Calculated properties

crystal	case	method	remark	Bader charge on C in the ground state [e]	C Bader charge (core-hole state, incl. hole charge) [e]	increase in the adsorbate's Bader electron population with the core hole (an overestimate of the charge transfer)	initial-state ΔBE(C 1s) range across like atoms (max − min) [eV]
(101) surface of α-cristobalite SiO₂ bearing 2.4 trimethylsiloxy and 2.4 OH groups per square nanometer	C atom (bonded to 3 H and C; one of 2 alike) of intact adsorbed AlMe2(OiPr), coverage 0.61 per nm²	r2SCAN on r2SCAN+rVV10 geometries	one of several forms of this termination	0.01	-1.10	0.07	0.07